First-principles data

formula & space group & system & functional & remark & result \\
\hline
CoIrTiSi & F$\bar{4}$3m & (110) slab, 8.3 Å thick & PBEsol+DMFT & not the ground state & maximum dynamically screened moment of a d shell in the paramagnetic state 0.676 μ_B; largest instantaneous d-shell magnetic moment 1.566 μ_B; quasiparticle mass enhancement factor m*/m$_{b}$ 1.833 \\
V2NbTa2C5 & R-3m & - & PBEsol+DMFT & - & maximum dynamically screened moment of a d shell in the paramagnetic state 0.198 μ_B; largest instantaneous d-shell magnetic moment 1.772 μ_B \\
Al$_{3}$Ag$_{3}$Co & R3m & - & PBEsol+DMFT & - & maximum dynamically screened moment of a d shell in the paramagnetic state 0.524 μ_B; largest instantaneous d-shell magnetic moment 1.456 μ_B \\
Ru$_{2}$CaBGe$_{2}$ & P4/mmm & neutral boron-site vacancy (V$_{\mathrm{B}}$), 24 atoms per supercell & PBEsol+DMFT & - & maximum dynamically screened moment of a d shell in the paramagnetic state 0.057 μ_B; largest instantaneous d-shell magnetic moment 1.431 μ_B \\